{"formula": "interstitial H near the interface of SiO2 on GaN(1-100)", "case": "4.6 Å into the amorphous SiO2 from interface 1, bonded to 1 O at charge +1, bonded to 1 Si at charge -1", "xc": "HSE06", "remark": "one site in one model; a metastable level; its depth differs with its charge; this method missed its lab check", "transition level above valence band of GaN (0/-1) [eV]": 2.68, "transition level below conduction band of GaN (0/-1) [eV]": 0.53, "transition level above valence band of amorphous SiO2 (0/-1) [eV]": 3.72, "transition level below conduction band of amorphous SiO2 (0/-1) [eV]": 3.75}
{"formula": "interstitial O near the Al₂O₃/GaN(0001) interface", "case": "2.2 Å into the GaN from interface 1, the Ga face, (0001), of GaN against Al2O3, bonded to 4 Ga at charge +2, bonded to 3 Ga at charge -2", "xc": "HSE06", "remark": "one site in one model; not converged with the cell's size; this method missed its lab check", "transition level above valence band of GaN (0/-2) [eV]": 2.66, "transition level below conduction band of GaN (0/-2) [eV]": 0.55, "transition level above valence band of amorphous Al2O3 (0/-2) [eV]": 3.06, "transition level below conduction band of amorphous Al2O3 (0/-2) [eV]": 2.37}
{"formula": "an N vacancy with added OH near the interface of Si3N4 on the polar faces of GaN", "case": "1.4 Å into the GaN from interface 1, the Ga face, (0001), of GaN against Si3N4", "xc": "HSE06", "remark": "one site in one model; a metastable level; the passivant doesn't stay bonded at the defect; includes a wider rearrangement of the stack; this method missed its lab check", "transition level above valence band of GaN (+2/+1) [eV]": 2.97, "transition level above valence band of GaN (+1/0) [eV]": 0.82}
{"formula": "Ga vacancy near the interface of coherently strained Al₀.₂₅Ga₀.₇₅N on GaN(0001)", "case": "4.2 Å into the GaN from interface 2 (N-face (0001̄) GaN against Al₀.₂₅Ga₀.₇₅N), site bonded to 4 N", "xc": "HISS", "remark": "one site in one model; the same calculation in HSE06 missed its lab check", "transition level above valence band of GaN (0/-1) [eV]": 1.77, "transition level above valence band of GaN (-1/-2) [eV]": 2.27, "transition level above valence band of GaN (-2/-3) [eV]": 2.70}
{"formula": "V_Al near the interface of coherently strained Al₀.₅Ga₀.₅N on GaN(0001)", "case": "in Al₀.₅Ga₀.₅N, 6.0 Å from interface 2 (GaN (0001̄), N face, against Al₀.₅Ga₀.₅N), 4 N neighbours", "xc": "HISS", "remark": "one site in one model; a metastable level in HSE06; a broken-symmetry spin state; the same calculation in HSE06 missed its lab check", "transition level above valence band of GaN (+1/0) [eV]": 1.22}
{"formula": "near-interface O vacancy in Al₂SiO₅/GaN(0001)", "case": "0.8 Å inside the amorphous Al₂SiO₅ from interface 1, where it meets the Ga face (0001) of GaN, site with bonds to 2 Al and 1 Ga", "xc": "r2SCAN", "remark": "one site in one model; a lower structure may be missing; the same calculation in HSE06 missed its lab check", "transition level above valence band of GaN (+2/+1) [eV]": 1.81}